Crystal & Space group & System & Method & Remark & Mean electron effective mass [m_e] \\
\hline
cubic Na$_6$TeSeH$_2$ & #225 & - & DFT (PBEsol) & - & 0.29 \\
monoclinic Sn$_2$S$_3$Se & #8 & - & rev-vdW-DF2 & doubtful & 0.38 \\
monoclinic Sn$_2$Ge$_2$SeTe$_3$ & #6 & - & r²SCAN+rVV10 & - & 0.19 \\
monoclinic Ga$_2$La$_2$Te$_2$SeS & #6 & - & EV93 & doubtful & 0.78 \\
CuNbO3 & R-3 & - & AM05 & - & 2.38 \\
monoclinic Cu$_2$C$_2$N$_2$SeS & #6 & - & hybrid DFT (HSE06) & - & 0.49 \\
monoclinic GaAlSc$_6$Y$_2$N$_{10}$ & #5 & - & mBJ & - & 0.41 \\
monoclinic Al$_3$Zn$_2$MgSb$_3$Te$_3$ & #8 & - & hybrid DFT (HSE06) & doubtful & 0.25 \\
monoclinic HfTl$_2$Br$_2$I$_4$ & #12 & - & DFT (r2SCAN) & - & 1.11 \\
CsMgTlTe2 & C2/m & - & DFT (r2SCAN) & - & 0.62 \\
zinc blende BePo & - & - & hybrid DFT (HSE06) & - & 0.33 \\
monoclinic PtSn$_4$S$_3$Se$_7$ & #8 & isolated sheet, 2 layers & rev-vdW-DF2 & doubtful & 0.65 \\